Calculated properties

Compound, System, Theory, Remark, Result
gaseous MgCl(NEtMe), name: chloro(ethylmethylamido)magnesium, CCSD(T)//ωB97X-D3(BJ), not checked against measurements, first vertical ionization energy 7.82 eV; adiabatic ionisation energy 7.56 eV; adiabatic EA 0.68 eV; anion vertical electron detachment energy (VEDE) 1.51 eV
gaseous MnCp(CO)2(PH3), name: dicarbonyl(cyclopentadienyl)(phosphine)manganese, ωB97M-V//ωB97X-D3(BJ), not checked against measurements; the double hybrid and the other functionals disagree, "first vertical ionization energy 7.08 eV; adiabatic ionisation energy 6.64 eV; electron affinity (adiabatic, anion in loosely held pieces) 0.02 eV"